r2SCAN gives an O atom (bonded to 1 Ga and 3 Zn; 2.65 Å from the defect) at an O vacancy holding one H (charge -1; as H on metal; the missing O was bonded to 2 Ga and 1 Zn; nearest metals Ga at 1.7 Å, Zn at 1.9 Å, Ga at 2.5 Å, Zn at 3.2 Å and Ga at 3.3 Å) in amorphous oxide with a metal composition of In:Ga:Zn = 1:3:6 (remark: such values missed their lab check; a learned potential made the glass; it may ionize in a larger cell; metals trap two of the electrons, and in HSE06 such forms are almost never as stable as charge +1) a ¹⁷O quadrupole coupling constant (C_Q) of 3.27 MHz and an EFG asymmetry parameter η of 0.56.

LAK on r²SCAN geometries gives an O atom (bonded to 2 In and 1 Ga; to 3 In and 1 Ga without the defect; 3.05 Å from the defect) at an O vacancy holding two H (charge +2; as one H on metal and a hydroxyl; the missing O was bonded to 1 In and 2 Ga; nearest metals Ga at 1.9 Å, Ga at 2.2 Å, In at 2.8 Å, In at 3.4 Å and In at 3.5 Å) in amorphous oxide with a metal composition of In:Ga:Zn = 3:1:1 (remark: such values missed their lab check; a learned potential made the glass) a ¹⁷O quadrupole coupling constant (C_Q) of 3.35 MHz.